Simulation summary

crystal & case & method & remark & adsorption energy before reaction (negative if bound) [eV] & reaction energy (from the separated reactants to the separated products) [eV] & reaction energy (from the separated reactants to the adsorbed products, before desorption) [eV] & desorption energy of the gaseous product [eV] \\
\hline
α-cristobalite SiO2(101) with single silanols (one OH per surface Si) at 4.9 per nm² & reaction O-Sb(NMe2)2* + H2S → O-Sb(NMe2)(SH)* + HNMe2 (co-reactant's ligand exchange; following O-H* + Sb(NMe2)3 → O-Sb(NMe2)2* + HNMe2; the grafted Sb is bonded to one O of the surface), 1.63 nm² supercell & r²SCAN+rVV10 & not checked against measurements & -0.45 & -0.40 & -0.88 & 0.47 \\